## cubic W(734) (space group Im-3m), unreconstructed, vicinal to (211)
RPBE on rescaled PBEsol geometries results
remark: not checked against measurements
E_surf: 3.34 J/m²
experiment: W (Im-3m): mean surface energy 2.9 J/m² (crystal-vapour)

## cubic TiN(221) (space group Fm-3m), unreconstructed, vicinal to Ti-ended (111), lowest-energy edge termination in PBEsol at midway chemical potentials, whose least coordinated atom is Ti with 3 neighbours, with 0.67 more N atoms per period than the crystal and its terraces would have
LDA on rescaled PBEsol geometries results
remark: not checked against measurements
E_surf (chemical potentials midway between the pure elements' limits): 3.74 J/m²

## unsupported (100) thin film of fluorite-structured CeO2 (Fm-3m) with 6 cation layers, with 1 × (O replaced by 2 F) on each face per 29 Å² cell
LDA on r²SCAN+rVV10 geometries results
remark: not checked against measurements
E_surf (mean of both faces, relative to the crystal and free HF and H2O at 0 K): 0.35 J/m²
energy relative to the bulk cubic (fluorite, Fm-3m) phase and free HF and H2O at 0 K: 107.6 meV per cation
ΔE per O → 2 F exchange vs. the bare slab (HF in, H2O out, negative if favorable): -2.871 eV
vacuum-level difference ΔE_vac between the two sides (absolute value): 0.01 eV

## free-standing rutile (P42/mnm) GeO2(110) slab with 4 cation layers, 2×1 cell, with 1 × (O replaced by 2 Cl) on each face per 36 Å² cell
LDA on r²SCAN+rVV10 geometries results
remark: not checked against measurements
E_surf (mean of both faces, relative to the crystal and free HCl and H2O at 0 K): 0.67 J/m²
energy above bulk rutile (P42/mnm) plus free HCl and H2O at 0 K: 188.1 meV per cation
ΔE per O → 2 Cl exchange vs. the bare slab (HCl in, H2O out, negative if favorable): -1.347 eV
vacuum-level difference ΔE_vac between the two sides (absolute value): 0.00 eV